Calculated properties

| compound | symmetry | system | functional | result |
|---|---|---|---|---|
| HfCdGa₂ | #12 | - | r2SCAN | average volume per atom 18 Å^3/atom |
| TiVO₄ | - | (110) film, about 14 Å thick ({112} on the underlying tetragonal axes), with Se for the outermost O | HSE06 | calculated bandgap 0.0 eV |
| BaZn₂Bi₂ | #139 | neutral bismuth vacancy (V_Bi), 25-atom cell | PBEsol | electronic density of states near the Fermi level (within about 0.4 eV) 0.279 states/eV per atom |
| ordered Cs₀.₅Rb₁.₅Cd₂OSe₂ | #1 | - | HSE06 | heat of formation -1.1 eV/atom |
| SrZn₄O₅ | #12 | - | MACE-MPA-0 (machine-learned potential) | ω_max(Γ) of the simulation cell 518.7 1/cm |
| WRuGe2 | Fm-3m | - | r2SCAN | heat of formation 0.3 eV/atom |
| Mn6Cu5AuGa6 | P-62m | far pair | MACE-MPA-0 (machine-learned potential) | pair binding energy (negative = bound) 0.004 eV |
| In₂AlSb₃ | #44 | - | PBEsol | average volume per atom 33 Å^3/atom |
| CaTl₃ | #221 | neutral boron in an interstitial position (Bᵢ), 32-atom cell | r2SCAN+SOC | electronic density of states near the Fermi level (within about 0.4 eV) 0.481 states/eV per atom |
| ordered Mg₀.₄Cd₀.₆S | #166 | (11-20)-oriented surface, 7.5 Å film | LDA | calculated minimum vertical band gap 0.602 eV |
| ordered Sr₀.₅Ca₀.₅O₂ | #12 | - | HSE06 | average volume per atom 14 Å^3/atom |
| Ge₆Si₅C | #6 | neutral silicon vacancy (V_Si) (site 1 of 5), 72-atom cell | r2SCAN | maximum atomic displacement in the host lattice 1.707 Å |